Calculated properties

Q: What does HSE06+D3(BJ) give for ZrTiSe₂S₂ (P2₁/m) (2/2 superlattice)?
A: The formation energy per atom is -1.55 eV atom⁻¹.

Task: estimate the r2SCAN+D4 result for 3R-silver gallate.
Answer: CBM effective mass 0.35 m_e

Task: estimate the HSE result for LaCl2I (P21/m).
Answer: calculated density 4.582 g/cc, average nearest-neighbour interatomic distance 3.041 Å, cell length a 7.453 Å, cell length b 4.476 Å, lattice parameter c 8.045 Å and interaxial angle β in the conventional cell 114.6 degrees

Task: estimate the SevenNet-0 (machine-learned potential) result for AuCuCoSn (Pmmm).
Answer: incompressibility 120 GPa